amorphous InGaZnO4 with a low mass density of 5.24 g cm⁻³, O atom (bonded to 1 In and 2 Ga at 1.85 to 2.18 Å), defect-free, melt-quenched sample 4; r²SCAN with semicore states (remark: such values missed their lab check; a learned potential made the glass); ¹⁷O quadrupolar coupling constant C_Q 6.18 MHz